Calculated properties

Compound & Space group & Case & Functional & Result \\
\hline
silver gold indium antimonide AgAuInSb & P3m1 & - & DFT-r2SCAN & density 9.73 g/cm³; energy above competing phases 65 meV/atom; cohesive energy 2.91 eV/atom; states at Fermi level 0.32 per eV per atom \\
potassium aluminum arsenide K$_{6}$AlAs$_{2}$ & Ibam & (110) facet & DFT-r2SCAN & work function 2.4 eV \\
Mg$_{2}$SnGeN$_{4}$ & I$\bar{4}$ & - & DFT-r2SCAN & formation energy -0.6 eV/atom \\
Bi3Fe5O12 & R3c & - & r²SCAN+U & shear modulus 62 GPa; Young's modulus 164 GPa \\